Relaxed structures from a DFT study of a Si vacancy near the interface of HfO2 on Si(001)

They can include metastable forms and reference structures, such as a clean host or a free molecule. Learned potentials proposed many of the starting structures, and made any amorphous part.

A periodic cell (H4Hf39O90Si103, charge -3, net moment 1 μB), relaxed in HSE06:
236
Lattice="10.8885 0 0 0 10.8885 0 -0.3885 -0.5417 31.6355" pbc="T T T"
O 6.758 9.612 0.05
O 1.644 9.467 0.075
O 1.422 4.223 0.219
Si 7.894 8.366 0.449
Si 0.298 10.376 0.429
Si 2.506 3.015 0.6
Si 0.193 5.256 0.663
Si 2.674 8.355 0.714
Si 6.02 4.909 0.841
Si 5.953 10.85 0.838
Si 7.656 3.123 0.998
Si 1.268 1.309 1.71
Si 9.462 9.539 1.742
Si 1.373 6.82 1.948
Si 6.801 6.835 1.943
Si 4.152 3.979 1.974
Si 9.506 4.148 1.978
Si 4.185 9.637 1.959
Si 7.232 1.245 2.485
Si 10.749 8.155 3.148
Si 2.658 0.069 3.201
Si 10.776 2.618 3.185
Si 2.726 5.397 3.258
Si 8.162 5.528 3.34
Si 5.42 8.185 3.333
Si 5.448 2.591 3.398
Si 9.074 1.342 4.249
Si 6.832 9.71 4.438
Si 1.252 4.04 4.531
Si 1.193 9.565 4.485
Si 6.681 4.166 4.635
Si 3.963 6.848 4.613
Si 3.958 1.344 4.693
Si 9.465 6.895 4.674
Si 10.536 -0.005 5.715
Si 5.334 -0.1 5.924
Si 8.017 2.717 5.892
Si 10.796 5.427 5.922
Si 2.534 8.201 5.907
Si 7.975 8.246 5.901
Si 2.554 2.721 5.964
Si 5.282 5.485 5.984
Si 1.071 1.336 7.168
Si 6.64 1.343 7.269
Si 3.924 4.084 7.325
Si 9.391 4.07 7.251
Si 1.23 6.801 7.302
Si 6.672 6.85 7.286
Si 3.91 9.519 7.285
Si 9.352 9.539 7.274
Si 2.48 -0.009 8.554
Si 10.716 2.711 8.623
Si 8.023 5.442 8.596
Si 5.265 8.159 8.647
Si 10.715 8.163 8.632
Si 7.999 0.003 8.657
Si 5.287 2.695 8.653
Si 2.574 5.446 8.691
Si 3.844 1.332 9.957
Si 9.362 1.372 10.007
Si 1.181 4.059 10.017
Si 6.666 4.098 9.967
Si 3.948 6.798 10.046
Si 9.358 6.78 10.001
Si 1.199 9.522 9.982
Si 6.605 9.523 10.012
Si 5.196 -0.014 11.345
Si 10.742 0.005 11.333
Si 8.014 2.766 11.34
Si 7.943 8.107 11.34
Si 2.535 2.685 11.374
Si 5.31 5.404 11.373
Si 10.722 5.429 11.386
Si 2.556 8.167 11.356
Si 6.554 1.445 12.602
Si 9.34 9.506 12.582
Si 3.937 4.028 12.707
Si 1.247 6.773 12.723
Si 1.184 1.336 12.78
Si 9.364 4.077 12.782
Si 6.627 6.743 12.792
Si 3.873 9.503 12.778
Si 7.957 0.054 13.763
Si 10.678 8.152 13.917
Si 5.254 2.696 14.108
Si 2.647 5.406 14.06
Si 5.21 8.088 14.113
Si 2.524 -0.019 14.172
Si -0.134 2.736 14.151
Si 7.992 5.385 14.183
Si 6.656 9.615 15.125
Si 9.21 1.323 15.261
Si 9.468 6.785 15.38
Si 1.089 9.425 15.391
Si 3.948 1.309 15.549
Si 1.31 4.108 15.497
Si 6.575 4.029 15.57
Si 3.919 6.707 15.601
Si 8.101 8.36 16.374
Si 10.299 -0.283 16.504
Si 1.976 7.618 16.585
Si 5.535 -0.007 16.719
Si 7.654 2.292 16.723
Si 0.331 5.885 16.668
Si 2.907 2.976 16.863
Si 5.135 5.201 17.068
O 9.155 9.498 17.181
O 6.611 1.119 17.304
O 6.994 7.674 17.318
O 4.028 4.019 17.575
H 8.356 2.836 17.914
O 10.581 0.417 17.988
H 2.201 8.072 17.979
O 4.997 9.904 17.965
O -0.052 5.431 18.186
O 2.346 2.339 18.277
O 5.733 5.761 18.504
Hf 5.966 8 18.99
Hf 9.211 10.222 19.263
Hf 0.977 1.39 19.412
O 7.694 8.984 19.419
O 1.66 10.298 19.535
O 3.895 7.893 19.581
Hf 3.668 9.998 19.69
O 10.56 2.838 19.764
O 8.064 0.874 19.875
Hf 10.1 4.864 19.918
O 8.568 6.159 19.867
O 4.298 1.068 19.95
O 5.935 3.012 20.058
Hf 3.9 3.179 20.171
O 10.081 8.754 20.304
Hf 6.799 4.969 20.429
O 2.449 4.577 20.483
O 8.479 3.777 20.599
O 5.459 9.745 20.635
O 6.494 7.13 20.719
O 10.47 0.38 20.753
Hf 6.223 0.908 20.769
O 2.053 1.983 21.036
O 4.783 5.07 21.035
Hf 3.319 6.621 21.133
Hf 8.349 7.85 21.171
Hf 9.198 2.02 21.329
O 0.298 5.27 21.53
Hf 0.83 9.578 21.458
O 1.486 7.643 21.574
O 2.918 10.083 21.624
O 7.577 9.889 21.919
O 7.328 1.93 22.167
O 3.985 2.908 22.219
Hf 1.631 3.804 22.266
O 4.394 7.672 22.329
O 9.099 6.366 22.439
O -0.257 2.804 22.547
O 6.865 4.977 22.479
O 5.233 0.515 22.638
Hf 3.188 0.889 22.712
Hf 5.663 9.121 22.765
O 3.012 5.423 22.94
O 10.151 8.736 22.855
Hf 0.125 6.752 23.002
Hf 4.997 4.529 23.223
O 1.041 -0.274 23.266
O 7.371 7.964 23.266
O 9.187 0.753 23.445
O 2.001 2.247 23.653
Hf 8.588 9.737 23.729
Hf 7.787 6.009 24.041
Hf 0.183 1.469 24.087
Hf 6.798 1.498 24.086
O 0.827 5.028 24.051
O 5.996 3.234 24.316
O 1.622 7.694 24.336
O 6.605 10.37 24.439
O 3.315 -0.236 24.457
O 5.69 5.984 24.541
O 9.888 6.634 24.841
O 4.952 8.572 24.773
Hf 2.595 5.941 24.955
O 3.654 4.202 25.143
O 8.499 4.406 25.22
Hf 1.64 9.571 25.204
O 0.218 2.839 25.542
O 5.121 1.38 25.688
O 8.777 9.589 25.713
O 0.737 0.401 25.78
O 7.942 1.506 25.797
Hf 10.46 4.776 25.774
O 7.605 7.014 25.892
Hf 4.817 10.287 25.869
Hf 5.637 7.256 26.166
Hf 4.323 2.982 26.548
O 1.374 5.587 26.529
O 3.612 6.784 26.521
Hf 9.393 7.762 26.571
O 0.31 8.72 26.633
O 3.076 9.471 26.705
Hf 7.752 3.282 26.897
O 5.906 4.189 26.93
O 6.157 9.198 27.07
Hf 7.983 -0.13 27.346
O 9.746 3.369 27.35
Hf 0.446 1.808 27.377
O 2.45 2.683 27.437
O 9.883 5.979 27.511
O 9.811 0.463 27.871
O 4.461 0.332 28.105
O 7.154 1.715 28.104
Hf 2.25 6.534 28.12
O 5.957 6.781 28.222
O 8.906 8.878 28.217
O 1.406 0.18 28.525
O 7.811 4.358 28.743
Hf -0.106 9.688 28.713
Hf 3.052 9.871 28.654
O 4.739 2.94 28.793
O 3.618 5.224 28.784
O 1.619 8.358 28.869
Hf 5.805 4.881 28.96
O 0.448 2.909 29.128
Hf 10.014 4.595 29.053
O 6.971 -0.454 29.17
O 1.135 5.282 29.184
Hf 2.417 3.543 29.292
Hf 6.356 8.506 29.345
Hf 5.692 1.169 29.422
O 4.411 8.745 29.541
O 7.504 7.318 30.514
O 10.308 10.153 30.536
O 2.792 2.253 30.752
O 5.519 4.708 30.877
O 9.887 5.096 30.939
O 5.204 0.453 31.241
H 7.453 2.181 31.163
H 2.928 7.075 31.219

A periodic cell (H8Hf78O180Si207, charge +2), relaxed in HSE06:
473
Lattice="10.8885 10.8885 0 -10.8885 10.8885 0 -0.3885 -0.5417 31.6355" pbc="T T T"
O 6.635 9.677 0.146
O -9.321 9.508 0.201
O 1.295 4.212 0.348
Si 0.516 10.394 0.274
O 1.263 15.098 0.344
Si 0.287 21.403 0.415
Si -3.037 8.283 0.522
Si 7.735 8.455 0.453
Si 2.454 3.069 0.612
Si 0.048 5.225 0.636
Si 2.702 8.357 0.647
Si 5.583 10.861 0.604
Si 2.434 13.977 0.576
Si -8.231 8.408 0.729
Si 5.91 15.841 0.742
Si 0.108 16.217 0.656
O -3.632 9.775 0.833
Si 7.578 14.113 0.818
Si -4.914 15.904 0.832
Si -3.265 14.134 1.025
Si -4.79 10.917 1.055
Si -0.828 8.757 1.371
Si 1.29 1.355 1.749
Si 9.465 9.514 1.733
Si 1.234 12.221 1.7
Si 1.195 6.947 1.812
Si 4.074 4.128 1.945
Si 4.048 14.986 1.95
Si 1.327 17.782 1.943
Si -1.475 4.093 1.996
Si -4.119 6.761 1.967
Si 6.789 6.876 1.98
Si 4.096 9.616 1.98
Si -6.687 9.699 1.953
Si 6.715 12.319 2.022
Si -1.439 15.141 2.028
Si -3.764 12.411 2.601
Si -0.085 2.652 3.215
Si 2.639 5.539 3.247
Si 8.168 10.904 3.197
Si -8.215 10.985 3.227
Si 2.606 10.975 3.197
Si -0.155 13.56 3.159
Si -0.122 19.103 3.235
Si -5.559 8.118 3.253
Si 5.386 8.204 3.319
Si 2.649 16.357 3.258
Si -2.78 5.469 3.371
Si -0.132 8.183 3.433
Si 5.292 13.599 3.363
Si -2.751 16.498 3.413
Si -5.533 13.704 3.47
Si -1.822 12.361 4.346
Si 1.246 4.116 4.541
Si 1.238 14.942 4.547
Si -1.437 1.356 4.623
Si 3.917 6.927 4.64
Si -9.625 9.599 4.553
Si 6.769 9.588 4.598
Si 1.225 9.665 4.602
Si -4.204 4.094 4.659
Si -6.945 6.81 4.681
Si -1.47 6.795 4.736
Si -6.968 12.332 4.687
Si 3.918 12.264 4.673
Si -4.23 15.177 4.722
Si -1.397 17.812 4.726
Si -4.424 9.334 4.861
Si -0.36 10.967 5.793
Si -0.092 0.019 5.981
Si -2.829 2.714 5.971
Si 2.568 2.811 6.002
Si -5.579 5.444 6.005
Si -0.074 5.43 6.002
Si 5.257 5.585 6.042
Si -8.318 8.213 5.955
Si 2.543 8.265 5.986
Si 8.071 8.257 6.019
Si 5.342 10.9 5.954
Si -5.596 10.971 6.014
Si 2.549 13.635 5.981
Si -2.886 13.715 5.962
Si -0.068 16.339 5.956
Si -2.814 8.189 6.053
Si 1.086 12.281 7.22
Si 1.216 1.418 7.328
Si -1.478 4.085 7.318
Si 1.235 6.846 7.348
Si 6.669 6.917 7.348
Si -6.959 9.536 7.335
Si 3.952 9.576 7.316
Si -4.204 12.317 7.347
Si 6.675 12.264 7.334
Si -1.478 15.023 7.304
Si 1.25 17.708 7.342
Si 3.934 4.155 7.365
Si -4.254 6.821 7.359
Si -1.507 9.604 7.353
Si 9.422 9.586 7.374
Si 3.923 14.978 7.355
Si 2.511 10.933 8.581
Si -2.859 16.387 8.636
Si -0.143 2.748 8.701
Si -2.835 5.464 8.655
Si 2.577 5.493 8.738
Si -5.604 8.191 8.698
Si -0.154 8.201 8.686
Si 5.282 8.224 8.705
Si -8.309 10.937 8.66
Si -2.884 10.931 8.719
Si 8.025 10.919 8.72
Si -0.163 13.647 8.665
Si 5.299 13.615 8.689
Si -5.597 13.651 8.7
Si 2.591 16.356 8.721
Si -0.138 19.064 8.696
Si -4.216 4.126 9.999
Si -1.516 6.82 10.04
Si -9.649 9.551 10.011
Si 1.233 9.565 9.999
Si -6.976 12.271 10.039
Si -1.504 12.301 10.04
Si 3.864 12.259 9.993
Si -4.205 15.036 9.998
Si 1.2 14.979 10.049
Si -1.515 17.7 10.043
Si -1.504 1.404 10.052
Si 1.2 4.106 10.067
Si -6.933 6.822 10.073
Si 3.959 6.844 10.072
Si -4.265 9.551 10.056
Si 6.627 9.562 10.065
Si -0.117 0.032 11.358
Si 2.554 2.724 11.417
Si -2.859 2.797 11.37
Si -5.566 5.436 11.401
Si 5.318 5.446 11.398
Si -0.158 5.463 11.424
Si -2.931 8.134 11.382
Si 7.958 8.134 11.381
Si -8.312 8.197 11.387
Si 2.569 8.207 11.382
Si -5.652 10.902 11.406
Si -0.119 10.927 11.351
Si 5.21 10.908 11.382
Si 2.55 13.606 11.406
Si -2.861 13.69 11.362
Si -0.158 16.339 11.415
Si -1.521 9.536 12.594
Si 9.365 9.532 12.596
Si -4.297 12.364 12.633
Si 6.569 12.366 12.622
Si 3.95 4.075 12.731
Si 1.251 6.816 12.733
Si 3.946 14.955 12.727
Si 1.251 17.692 12.73
Si 1.202 1.364 12.802
Si -1.518 4.107 12.805
Si -4.253 6.769 12.819
Si 6.635 6.771 12.819
Si -6.999 9.527 12.803
Si 3.884 9.533 12.799
Si 1.2 12.253 12.801
Si -1.513 14.988 12.803
Si -2.899 10.97 13.805
Si 7.973 10.968 13.792
Si -0.198 8.181 13.96
Si -0.197 19.064 13.956
Si 2.647 5.445 14.097
Si -5.671 8.114 14.145
Si 5.213 8.117 14.142
Si -5.617 13.618 14.134
Si 5.268 13.618 14.138
Si 2.649 16.328 14.096
Si -0.129 2.759 14.17
Si -2.891 5.403 14.215
Si -8.349 10.892 14.197
Si 2.538 10.893 14.2
Si -0.127 13.645 14.174
Si -2.891 16.289 14.208
Si -4.215 9.629 15.136
Si 6.669 9.628 15.136
Si -1.663 1.351 15.281
Si -1.651 12.239 15.297
Si -1.424 6.799 15.405
Si -9.772 9.445 15.419
Si 1.116 9.446 15.425
Si -1.423 17.684 15.4
Si 1.305 4.125 15.509
Si 1.309 15.007 15.509
Si -4.296 4.051 15.601
Si -6.966 6.746 15.632
Si 3.92 6.749 15.634
Si -6.928 12.224 15.55
Si 3.96 12.223 15.556
Si -4.292 14.937 15.596
Si -2.804 8.362 16.415
Si 8.087 8.361 16.41
Si -0.585 10.609 16.542
Si 10.3 10.612 16.527
Si 1.976 7.64 16.645
Si 1.978 18.528 16.638
Si 0.325 5.889 16.71
Si -5.349 10.897 16.732
Si 5.542 10.896 16.738
Si 0.329 16.777 16.699
Si -3.219 13.198 16.774
Si 7.671 13.199 16.772
Si 2.903 2.987 16.879
Si 2.904 13.871 16.887
Si 5.14 5.217 17.092
Si 5.136 16.106 17.099
O -1.737 9.502 17.177
O 9.153 9.502 17.171
O -3.951 7.667 17.288
O 6.952 7.674 17.303
O -4.269 12.021 17.307
O 6.626 12.018 17.306
O 4.027 4.032 17.565
O 4.025 14.921 17.565
O -5.914 9.916 17.932
O 4.985 9.916 17.944
O -0.33 0.43 17.989
H -2.517 2.843 17.964
H 2.162 8.075 18.045
O -0.327 11.307 18.009
H -2.527 13.736 17.968
H 2.163 18.956 18.04
O -0.043 5.415 18.206
O -0.034 16.308 18.198
O 2.355 2.34 18.28
O 2.352 13.214 18.28
O -5.157 5.761 18.525
O 5.739 5.756 18.516
Hf -4.919 7.982 19.024
Hf 5.969 7.986 19.029
Hf -1.688 10.208 19.287
Hf 9.208 10.211 19.274
Hf 0.97 1.372 19.415
O -3.165 8.927 19.375
O 7.711 8.952 19.4
Hf 0.975 12.261 19.427
O -6.999 7.868 19.541
O 3.896 7.876 19.539
O -9.239 10.277 19.481
O 1.655 10.28 19.504
Hf -7.242 9.965 19.658
Hf 3.659 9.977 19.675
O -0.344 2.808 19.757
O -2.353 6.106 19.816
O -0.34 13.699 19.761
O -2.336 17.013 19.826
Hf -0.808 4.819 19.933
O 8.061 11.747 19.88
O -2.842 11.751 19.873
O 4.298 11.926 19.944
Hf -0.806 15.718 19.92
O -6.623 11.93 19.951
O -4.959 13.871 20.014
O 5.945 13.871 20.024
Hf -7 14.052 20.126
O -0.774 8.716 20.249
Hf 3.911 14.03 20.164
O -0.789 19.607 20.25
O 2.45 4.549 20.443
Hf -4.084 4.925 20.433
Hf -4.081 15.832 20.431
O 2.45 15.415 20.454
O -2.411 3.739 20.633
O -5.407 9.716 20.563
O 5.468 9.701 20.595
O -2.419 14.633 20.601
O -0.415 0.348 20.746
O 6.508 7.105 20.744
Hf -4.691 11.818 20.74
O -4.384 7.137 20.767
O -0.426 11.24 20.757
Hf 6.22 11.762 20.765
O 2.044 1.954 21.023
O 4.785 5.043 21.004
O 2.051 12.829 21.039
O 4.783 15.917 21.016
Hf 3.297 6.591 21.082
Hf -2.481 7.805 21.142
Hf 3.281 17.453 21.078
Hf -2.504 18.71 21.159
Hf -1.707 12.878 21.335
Hf -1.699 1.978 21.357
Hf -10.073 9.526 21.427
Hf 0.828 9.535 21.429
O 0.321 5.219 21.509
O 1.482 7.604 21.532
O 0.307 16.11 21.506
O 1.469 18.482 21.532
O -7.994 10.036 21.579
O 2.908 10.042 21.602
O -3.234 9.785 21.844
O 7.593 9.837 21.882
Hf 1.647 3.763 22.249
O -3.589 12.807 22.172
O 7.3 12.785 22.178
O 3.999 13.737 22.2
O -6.91 13.774 22.169
Hf 1.623 14.644 22.247
O -6.52 7.621 22.258
O 4.385 7.628 22.288
O -1.774 6.274 22.382
O -1.8 17.169 22.392
O -0.235 2.771 22.544
O -4.025 4.884 22.473
O -0.263 13.656 22.539
O -4.033 15.759 22.486
Hf -5.167 8.996 22.624
O -5.65 11.348 22.589
O 5.227 11.328 22.625
Hf -7.679 11.735 22.632
Hf 5.68 9.046 22.722
Hf 3.188 11.726 22.695
O -0.744 8.66 22.788
O -0.781 19.544 22.775
O 2.994 5.433 22.872
O 2.991 16.28 22.891
Hf 0.131 6.702 22.957
Hf 0.109 17.589 22.96
O -3.471 7.89 23.247
O 7.39 7.91 23.247
Hf -5.936 15.4 23.156
Hf 4.97 15.368 23.179
O -9.891 10.525 23.262
O 1.017 10.557 23.256
O -1.725 11.609 23.425
O 9.209 11.604 23.388
O 2.032 2.171 23.629
O 2.002 13.084 23.641
Hf -2.284 9.681 23.689
Hf 8.59 9.707 23.696
O 0.845 4.992 24.026
Hf -3.076 5.937 23.992
O 0.812 15.865 24.021
Hf -3.091 16.842 24.01
Hf 0.202 1.418 24.058
Hf -4.084 12.322 24.083
Hf 0.176 12.31 24.059
Hf 6.76 12.334 24.085
O 1.596 7.68 24.299
O -4.249 10.304 24.333
O 1.583 18.55 24.295
O 6.638 10.308 24.412
O -7.585 10.588 24.383
O 3.298 10.592 24.444
O -5.123 13.986 24.362
O 5.896 14.061 24.367
O -5.179 5.907 24.482
O 5.716 5.899 24.524
O -5.894 8.464 24.634
O 4.959 8.503 24.729
O -0.993 6.581 24.802
O -1.003 17.463 24.809
Hf 2.584 5.968 24.898
Hf 2.55 16.807 24.897
O 3.594 4.213 24.951
O 3.624 15.085 25.048
O -2.358 4.34 25.193
Hf -9.248 9.536 25.157
Hf 1.637 9.545 25.177
O -2.424 15.227 25.224
O 0.266 2.795 25.526
O 0.201 13.679 25.516
O 5.132 12.162 25.616
Hf -0.394 4.725 25.73
O -2.117 9.532 25.686
O 8.836 9.552 25.684
Hf -6.054 10.147 25.69
O -5.662 12.083 25.712
Hf -0.443 15.609 25.738
Hf 4.799 10.203 25.838
O -10.131 11.24 25.761
O 0.731 11.247 25.765
O -2.941 12.354 25.796
O 7.965 12.352 25.757
O -3.281 6.937 25.857
O -3.256 17.86 25.853
Hf -5.265 7.145 26.057
Hf 5.662 7.187 26.11
Hf -6.497 13.831 26.179
O -7.302 6.779 26.447
Hf 4.363 13.839 26.357
O 1.399 5.558 26.499
O 3.648 6.712 26.483
Hf -1.512 7.694 26.524
O 1.358 16.427 26.494
Hf -1.478 18.604 26.536
O 0.294 8.685 26.637
O 3.061 9.378 26.691
O -7.772 9.46 26.659
O 0.346 19.552 26.659
Hf -3.1 3.246 26.868
Hf -3.114 14.106 26.933
O 5.915 15.015 26.872
O -4.783 9.116 27
O 6.192 9.115 27.027
O -5.031 14.903 26.973
Hf 0.506 1.752 27.336
O 2.646 2.627 27.334
O -1.106 3.309 27.349
Hf -2.884 10.731 27.321
Hf 8.025 10.727 27.288
Hf 0.479 12.658 27.335
O 2.491 13.513 27.321
O -1.119 14.216 27.351
O -0.965 5.917 27.489
O -0.993 16.822 27.498
O -1.042 0.428 27.839
O -1.055 11.299 27.84
O 4.466 11.117 27.943
O 7.149 12.555 28.039
Hf 2.304 6.483 28.077
O -4.914 6.678 28.104
O 6.044 6.678 28.147
O -3.687 12.547 28.144
Hf 2.229 17.413 28.052
O -1.982 8.8 28.183
O 8.922 8.835 28.193
O -6.451 11.258 28.303
O -9.46 11.019 28.498
O 1.433 11.003 28.507
Hf -0.078 9.616 28.589
Hf -7.802 9.85 28.596
Hf 3.075 9.792 28.648
O -3.093 4.306 28.71
O 4.717 13.778 28.747
O 3.63 16.105 28.665
Hf -0.08 20.529 28.676
O 3.693 5.189 28.753
O 1.645 8.288 28.847
O -3.057 15.195 28.758
Hf -5.083 4.809 28.872
O 1.638 19.219 28.905
Hf -0.742 4.533 28.993
Hf -0.824 15.453 29.023
Hf -5.063 15.695 28.988
O 0.593 2.869 29.052
Hf -4.57 8.446 29.082
O -3.888 10.339 29.129
O 6.966 10.389 29.117
O 0.513 13.774 29.085
Hf 2.487 14.417 29.15
Hf 2.61 3.46 29.186
O 1.226 5.219 29.189
Hf 6.393 8.435 29.166
Hf 5.633 11.977 29.247
O -6.039 13.821 29.198
O 1.175 16.143 29.175
O 4.456 8.596 29.434
O -6.432 8.711 29.532
Hf -5.127 12.014 29.493
O -0.574 10.05 30.488
O 10.299 10.177 30.528
O 7.52 7.439 30.555
O -3.639 7.476 30.595
O -5.474 4.803 30.815
O -8.156 13.166 30.804
O 2.758 13.289 30.77
O -1.086 5.037 30.891
O 4.768 11.131 30.892
O -5.324 15.858 30.932
O -1.036 16.029 30.917
H 7.438 13.186 31.009
H -7.99 7.162 31.218
H 2.979 6.979 31.25
H -3.38 13.061 31.271
O -5.475 11.241 31.361
O 1.548 9.093 31.559
